Computed values

crystal & space group & theory & result \\
\hline
YB2 & #139 & r²SCAN & resistivity–mean free path product in the basal plane 13.56 10⁻¹⁶ Ω m²; ρ_0λ along c 6.598 10⁻¹⁶ Ω m² \\
VTaN & #129 & GGA-PBEsol & resistivity–mean free path product in the basal plane 8.865 10⁻¹⁶ Ω m²; ρ_0λ along c 24.99 10⁻¹⁶ Ω m²; isotropic Poisson ratio (VRH) 0.264; longitudinal acoustic velocity (polycrystalline average) 6.625 km/s; polycrystalline transverse sound velocity 3.749 km/s; θ_D^el 552.3 K \\